crystal	symmetry	system	functional	remark	net magnetic moment μ [μ_B/atom]	observed
TiVMo2O6	R3	+2% uniaxial deformation along [0001], cell otherwise fixed	DFT-HSE06	doubtful	0.10	-
Sr2FeIr4Ge3	P-4m2	+1.5% uniaxial deformation along [110], cell otherwise fixed	DFT-PBEsol	-	0.31	-
C12H11Cl3CoN6	P-1	at 2 GPa	r2SCAN+rVV10	-	0.09	-
ZrMnNi4Te6	Pm	-	r2SCAN+rVV10	doubtful	0.12	-
FeCuO3	R-3	-	DFT-r2SCAN	-	0.00	-
Co4IrNiAl6	P4mm	-	DFT-PBEsol	-	0.04	-
ErAl2	Fd-3m	(001)-plane biaxial strain: +2.4%, cell clamped out of plane	DFT-PBEsol	-	0.83	unstrained ErAl2 (Fd-3m): saturation moment per atom = 2.35 μB
InGaCrAlO6	R3	magnetic configuration: parallel	PBEsol+U	-	0.30	-
Mn2Nb5	I4/mmm	using the Ta2Nb5 cell parameters	DFT-PBEsol	-	0.62	-
Ca2Ti2As2OCl2	I4/mmm	-	DFT-HSE06	-	0.21	-
CrIn	Fd-3m	-	r2SCAN+SOC	-	0.00	-
CrH3	Pm-3m	-	rMS-RPBEl	-	0.65	-
LaFe2AlO6	P4/mmm	-	WC	-	0.57	-
Nb4V4Ru4Al3Ga	P-43m	using the Nb4Mn4Ru4Al3Ga cell parameters	revTPSS	-	0.72	-
FeCo2Ga4	I4/mmm	(001)-plane biaxial strain: +2.4%, cell clamped out of plane	DFT-r2SCAN	doubtful	0.03	-
Fe2Ni	Cmcm	-	DFT-HSE06	-	2.19	-